Calculated properties

HSE06 on r2SCAN geometries gives an O atom (bonded to 2 In, 1 Ga and 1 Zn at 1.91 to 2.32 Å) in In-Ga-Zn oxide (amorphous, 3:2:1 metal atomic ratio) (sample 6, generated by quenching, no defect introduced) (remark: such values missed their lab check; a learned potential made the glass; the sign means little, as η is near 1) a ¹⁷O quadrupole coupling constant (C_Q) of 2.70 MHz.

PBE0-D3(BJ)/SMD//B3LYP-D4 predicts that the aqueous cleavage of the Si-Sb bond of SiF3-SbH2 (a cluster model of antimony-doped silicon) by F⁻ (3 further explicit waters, etchant at 1 mol/L, associative path) (remark: this method missed its lab check) has a ΔG(separated reactants → reactant complex) at 25 °C of 35.9 kJ/mol, a G(first intermediate, adduct) − G(separated reactants) at 25 °C of -12.5 kJ/mol, a relative free energy of TS2 at 25 °C (Si-O bond formation, separated reactants taken as zero) of 12.6 kJ/mol, a second-intermediate free energy referenced to the free reactants (adduct, 25 °C) of 3.2 kJ/mol, a Gibbs free energy of TS3 (Si-Sb bond cleavage) relative to the separated reactants at 25 °C of 23.8 kJ/mol and an INT3 free energy at 25 °C referenced to infinitely separated reactants (after bond scission, with a new group on the reaction center) of -3.4 kJ/mol.

RPBE//r2SCAN+rVV10 predicts that the reaction O(surface) + 1/2 S2(g) → S(surface) + 1/2 O2(g) on initially bare monoclinic WO3(001), after replacing 2.8 O per nm² by S (1.08 nm² cell) (remark: not checked against measurements) has a mean energy of reaction for building up this coverage from zero of 1.80 eV.

PBEsol on HSE06 geometries predicts that a defect pair of Si on the Zr site and C on the O site (SiZr–CO) in monoclinic O2Zr (P2_1/c, no. 14) (charge +1, spin 1/2, on the O site with 4 Zr at a mean 2.21 Å, about C1 symmetry, nucleus: O with 1 C at 1.43 Å and 3 Zr at 2.14 to 2.41 Å, 1.43 Å from the atom with the most spin) (remark: this charge is never the stable one) has a ¹⁷O isotropic hyperfine coupling constant of -6.67 MHz, an anisotropic ¹⁷O hyperfine coupling constant b (A∥ = a + 2b) of -20.2 MHz, a ¹⁷O quadrupolar coupling constant CQ of -6.62 MHz and a spin density integrated over the atom's Voronoi cell of 0.120 electrons.

r2SCAN+rVV10//rev-vdW-DF2 predicts that the reaction Si2H6* → 2 SiH3* on Ni-terminated δ-Ni2Si(100) (axes b < a < c) precovered with 5.7 Cl per nm² (1.05 nm² cell) (remark: not checked against measurements; the layer rearranges into a higher form than its reference, and a lower one may exist; it may split as it lands) has a reaction energy E_rxn, non-interacting separate adsorbates of -1.41 eV.

binary-encounter-Bethe (BEB) theory on Hartree-Fock orbitals with an ωB97M-V threshold predicts that gaseous P(SiMe3)Cl2 (name: dichloro(trimethylsilyl)phosphine) (remark: not checked against measurements) has an electron-impact TICS at 10 eV of 0.306 Å², an electron-impact TICS at 12 eV of 0.792 Å², an electron-impact TICS at 15 eV of 2.72 Å², an electron-impact TICS at 20 eV of 7.77 Å², an electron-impact TICS at 30 eV of 14.7 Å² and an electron-impact TICS at 50 eV of 20.2 Å².

HSE06 on r2SCAN+rVV10 geometries predicts that polar orthorhombic (Pca21) ZrO2 with N on 3.12% of the anion sites and compensating vacancies on 1.56% of the O sites ((001) film at -2% biaxial strain, Zr32O61N2 cell, uniform polarization reversal with oxygen crossing the cation planes, through Pbcm) (remark: not checked against measurements) has a transition-state energy for polarization switching, relative to the initial polar state of 153.9 meV per formula unit.

HSE06 on r2SCAN+rVV10 geometries predicts that α-PbO2-type TiO2 with 2 Y for Ti and 1 Mo for Ti in 16 formula units (lowest arrangement found, stress-free) (remark: the same calculation in r2SCAN+rVV10 missed its lab check; the rutile cell is partly reconstructed; the rutile cell can't hold a distortion that may lower it; the α-PbO2-type cell is partly reconstructed; these methods wrongly put other TiO2 phases below rutile; the α-PbO2-type cell's phonons weren't tested) has an E − E_rutile of -70.1 meV per formula unit.

DD-r2SCAN predicts that Al on Si's site next to interstitial F in 4H-SiC (P63mc) (on the hexagonal site of Si, net spin 1 μB at charge -1 and 0 μB at charge -2) (remark: one charge is never the lowest (negative U); the pair isn't bound at some charges) has a ΔQ in the one-dimensional configuration coordinate diagram (-1/-2) of 1.92 amu^½ Å and a maximum atomic displacement between charge states -1 and -2 of 0.25 angstrom.

PBEsol ΔSCF on HSE06 geometries gives an N atom (bonded to 3 Si at 1.69 to 2.08 Å; 2.3 Å from the defect's centre; 3.1 Å into the amorphous Si3N4 from the interface at the N face (000-1) of GaN) at interstitial H (charge -1; 1.0 Å into the amorphous Si3N4 from the interface at the N face (000-1) of GaN) in a stack of Si3N4 on polar-face GaN (remark: atoms' shifts narrowly missed their lab check; one small model of the interface; includes this model's interface dipole) a N 1s binding energy shift referenced to the average in the interior of defect-free GaN of -1.00 eV, an initial-state part of ΔEB(N 1s) w.r.t. the mean EB of interior sites in GaN with the defect absent of -1.65 eV and a screening contribution to the N 1s core-level shift, referenced to the average inside the GaN without the defect of 0.65 eV.

HSE06 ΔSCF on r2SCAN geometries predicts that Ca on Al's site next to a vacancy of O in α-Al2O3 (R-3c) (charge -1, atom: O with 3 Al at 1.79 to 1.91 Å and 1 Ca at 2.10 Å, 2.1 Å from the defect) (remark: such values missed their lab check) has an O 1s core-level shift relative to the perfect crystal of -1.11 eV.

LAK on r2SCAN geometries gives an O atom (bonded to 1 In and 2 Ga; 2.90 Å from the defect) at an O vacancy (charge 0; the missing O was bonded to 2 Ga and 1 Zn; nearest metals Ga at 1.5 Å, Zn at 1.8 Å, In at 2.5 Å, Ga at 3.0 Å and Zn at 3.2 Å) in In-Ga-Zn oxide (amorphous, 2:3:1 metal atomic ratio) (remark: such values missed their lab check; a learned potential made the glass) a ¹⁷O quadrupole coupling constant (C_Q) of 5.44 MHz.

HISS gives regular Ga–O bond, near-interface, Al2O3 on In0.5Ga0.5As(110) (0.0 Å into the amorphous Al2O3 from interface 1, the upper (110) face of In0.5Ga0.5As against Al2O3, total charge 0, reaction: Ga-O + H2 → Ga-H + H-O) (remark: one path at one site in one model; not checked against measurements) a barrier for the forward reaction of 0.63 eV, a reverse activation energy of 0.43 eV and a ΔE = E_final − E_initial of 0.20 eV.

r2SCAN predicts that an In atom (bonded to 5 O; 3.64 Å from the defect) at an O vacancy holding two H (charge 0; as two H on metals; the missing O was bonded to 4 Zn; nearest metals Zn at 1.7 Å, Zn at 2.0 Å, Zn at 2.5 Å, Zn at 3.1 Å and Zn at 3.4 Å) in amorphous indium-zinc oxide (1:3 In:Zn) (remark: such values missed their lab check, which had only other elements; a learned potential made the glass; includes a lasting rearrangement of the glass) has a ¹¹⁵In C_Q of -114 MHz and a quadrupolar asymmetry of 0.03.

r2SCAN+rVV10 gives the reaction B(C2H5)3(g) → B(C2H5)2* + C2H5* (dissociative adsorption; B(C2H5)2 goes to the In adatom and C2H5 to the In rest atom) at an adatom and the nearest rest atom (bare In and bare In) on clean (2×2)-reconstructed InN(0001) with indium adatoms (1.30 nm² supercell) a qB(reacting B, TS) of 1.46 e and a qB(reacting C, TS) of -0.51 e.

HSE06 on r2SCAN+rVV10 geometries predicts that tetragonal (P42/nmc) ZrO2:In with In at a cation-site fraction of 6.25% and compensating V_O at an O-site fraction of 1.56% (-2% biaxial strain relative to the polar phase's (111) plane, lowest-energy orientation for this phase, one Zr30In2O63 SQS cell) (remark: not checked against measurements) has a highest occupied state relative to that of the polar Pca2_1 film (anion alignment) of -0.07 eV and a conduction band minimum relative to that of the polar Pca21 film (aligned at the anions) of 0.24 eV.

r2SCAN+rVV10 predicts that a surface N atom (bonded to 4 Al; 0.1 Å below the adsorbate-free surface's top heavy atom) beside the adsorbed product of the step TiCl4 → TiCl3* + Cl* on bare AlN(10-10) (coverage 1.08 per nm²) (remark: the product may have lower forms) has a smallest bonded N–Al distance of 1.88 angstrom and a longest N–Al bond of 1.91 angstrom.

HISS + transition-state theory with r2SCAN prefactors predicts that H at an interstitial site in low-density amorphous InGaZnO4, ρ = 5.24 g cm⁻³ (simulation cell of 168 atoms, sample ID 2) (remark: a learned potential made the glass; the activation energy is too high, to judge by measurements) has a base-10 logarithm of the diffusivity prefactor D0 in cm²/s in the +1 charge state, 100–400 °C of -2.0.

LDA gives Pca2₁ ZrO2 with Ca on 6.25% and Nb on 12.5% of the cation sites (zero external stress, one special quasi-random Zr26Nb4Ca2O64 cell, domain-wall-free switching with interchange of the spacer and polar layers) (remark: the same calculation in r2SCAN+rVV10 missed its lab check; real films switch at far lower fields) an intrinsic coercive field from the maximum slope of the switching path, forward of 8.0 MV/cm and an Ec,int from the path's maximum slope, backward direction of 8.9 MV/cm.

PBEsol gives the band of the C-H stretch of CH3 bonded to Si (one mode per cell) at the reacting site after the step SiMe2(NMe2)2 → SiMe2(NMe2)* + NMe2* on bare monoclinic HfO2(-111) (1.3 nm² cell) (remark: not checked against measurements; the product may have lower forms) an absolute IR intensity A per cell (E-field perpendicular to the surface) of 0.2 km/mol.

r2SCAN on HSE06 geometries gives Ir on the Ga site (IrGa) in wurtzite GaN (P6_3mc, no. 186) (charge +1, spin 1/2, about Cs symmetry, nucleus: Ga with 4 N at 1.93 to 1.99 Å, 3.19 Å from the atom with the most spin, mean of 2 alike) a CQ(⁶⁹Ga) of 13.5 MHz and a spin density integrated over the atom's Voronoi cell of 0.000 electrons.

HSE06-D3(BJ)//r2SCAN+rVV10 predicts that the etch step (*N)2SiF2 + H(g) → (*N)SiF2• + *NH (H• breaking the Si-N back bond, from the N side; once the site has reacted with 1 HF; the site also has a dative bond to *NH2) on β-Si3N4(0001) with 6.0 F and 6.0 NH per nm² (1.50 nm² cell) (remark: its electronic state is in doubt; one edge is a state of the slab's back) has a calculated thin-slab E_gap incl. surface states after reaction and desorption of any volatile product of 0.06 eV.

G0W0@ωB97X-D3(BJ)//ωB97X-D3(BJ) predicts that gaseous CHF2CHF2 (name: 1,1,2,2-tetrafluoroethane) has a BE of occupied level 7 (levels counted from the highest, degeneracies grouped) of 17.0 eV, a BE of occupied level 8 (levels counted from the highest, degeneracies grouped) of 19.1 eV and a BE of occupied level 9 (levels counted from the highest, degeneracies grouped) of 19.1 eV.

PBEsol ΔSCF on r2SCAN+rVV10 geometries predicts that a surface Ta atom (bonded to 10 Ta, and to F and S of the adsorbate; level with the adsorbate-free surface's top heavy atom; one of 2 alike) beside reacted SF6 (split into FS (on Ta) and 5 × F (on Ta)) on bare Ta(110) surface (0.81 nm⁻² coverage) (remark: its lab check passed, but had no case like this; other products may be lower) has an EB(Ta 4f7/2) (EF = 0, calibrated to one experimental line) of 22.20 eV and a tantalum 4f7/2 core-electron binding energy shift (ΔCEBE) from the same level in the substrate of 0.63 eV.